DFT results

Crystal & Symmetry & Functional & VRH shear modulus G [GPa] & VRH-averaged elastic modulus E [GPa] & Highest Γ-point phonon frequency of the simulation cell [cm⁻¹] & Mixing energy relative to Ti₂SnO₆ and Hf₂SnO₆ in the P3̄1m structure [meV/atom] & Poisson's ratio (Voigt–Reuss–Hill average) & Aggregate compressional wave velocity V_P [km/s] \\
\hline
HfTiSnO6 & P312 & SevenNet-l3i5 (machine-learned potential) & 93.16 & 240.4 & 695.4 & 5.531 & 0.290 & 6.753 \\